Simulation summary

| compound | theory | remark | result |
|---|---|---|---|
| a single Mo adatom on one layer of pseudomorphic Ru on Mo(110) | transition-state theory on PBEsol | not checked against measurements; the added element's arrangement is assumed; the prefactor is assumed, and may be tenfold off | hopping rate per path in the easiest direction at 25 °C 94 s⁻¹; hopping rate per path in the easiest direction at 100 °C 18000 s⁻¹; hopping rate per path in the easiest direction at 250 °C 7.4e+06 s⁻¹; hopping rate per path in the easiest direction at 400 °C 2.3e+08 s⁻¹ |
| single Cu adatom on the W_0.75In_0.25 top layer of W(110) | transition-state theory on PBEsol with r2SCAN+rVV10's prefactor | not checked against measurements; the added element's arrangement is assumed | hopping rate per path in the easiest direction at 25 °C 0.030 s⁻¹; hopping rate per path in the easiest direction at 100 °C 20 s⁻¹; hopping rate per path in the easiest direction at 250 °C 34000 s⁻¹; hopping rate per path in the easiest direction at 400 °C 2.1e+06 s⁻¹ |
| one Ir adatom on the Cu(100) surface biaxially compressed by 1.5% | transition-state theory on r2SCAN+rVV10 | not checked against measurements | hopping rate per path in the easiest direction at 25 °C 2.6e-06 s⁻¹; hopping rate per path in the easiest direction at 100 °C 0.011 s⁻¹; hopping rate per path in the easiest direction at 250 °C 150 s⁻¹; hopping rate per path in the easiest direction at 400 °C 30000 s⁻¹ |
| a single Cu adatom on one layer of pseudomorphic Ir on Ru(0001) | transition-state theory on RPBE with r2SCAN+rVV10's prefactor | not checked against measurements; the added element's arrangement is assumed; only a scale, as the barrier is under 3 kT | hopping rate per path in the easiest direction at 250 °C 1.8e+11 s⁻¹; hopping rate per path in the easiest direction at 400 °C 3.1e+11 s⁻¹ |
| isolated Ru adatom on Co(0001) covered with 0.25 ML of S | transition-state theory on r2SCAN+rVV10 with RPBE's prefactor | not checked against measurements; the added element's arrangement is assumed | hopping rate per path in the easiest direction at 25 °C 6.5 s⁻¹; hopping rate per path in the easiest direction at 100 °C 1600 s⁻¹; hopping rate per path in the easiest direction at 250 °C 820000 s⁻¹; hopping rate per path in the easiest direction at 400 °C 2.6e+07 s⁻¹ |
| single adsorbed molybdenum atom on (111)-oriented iridium strained 3% in biaxial tension | transition-state theory on RPBE with r2SCAN+rVV10's prefactor | not checked against measurements | hopping rate per path in the easiest direction at 25 °C 220 s⁻¹; hopping rate per path in the easiest direction at 100 °C 25000 s⁻¹; hopping rate per path in the easiest direction at 250 °C 5.4e+06 s⁻¹; hopping rate per path in the easiest direction at 400 °C 1.1e+08 s⁻¹ |
| a single Ni adatom on Ta(110) | transition-state theory on RPBE with r2SCAN+rVV10's prefactor | the same calculation in r2SCAN+rVV10 missed its lab check on barriers | hopping rate per path in the easiest direction at 25 °C 24000 s⁻¹; hopping rate per path in the easiest direction at 100 °C 920000 s⁻¹; hopping rate per path in the easiest direction at 250 °C 5.8e+07 s⁻¹; hopping rate per path in the easiest direction at 400 °C 5.8e+08 s⁻¹ |
| one Ir adatom on the Rh(111) surface biaxially compressed by 1.5% | transition-state theory on PBEsol | not checked against measurements; functionals disagree on its spin | hopping rate per path in the easiest direction at 25 °C 3.3e+08 s⁻¹; hopping rate per path in the easiest direction at 100 °C 1.9e+09 s⁻¹; hopping rate per path in the easiest direction at 250 °C 1.3e+10 s⁻¹; hopping rate per path in the easiest direction at 400 °C 4e+10 s⁻¹ |
| lone copper adatom on monolayer MoS2 | transition-state theory on PBEsol with r2SCAN+rVV10's prefactor | the same calculation in r2SCAN+rVV10 missed its lab check on barriers | hopping rate per path in the easiest direction at 25 °C 9.1e+06 s⁻¹; hopping rate per path in the easiest direction at 100 °C 1.3e+08 s⁻¹; hopping rate per path in the easiest direction at 250 °C 2.5e+09 s⁻¹; hopping rate per path in the easiest direction at 400 °C 1.3e+10 s⁻¹ |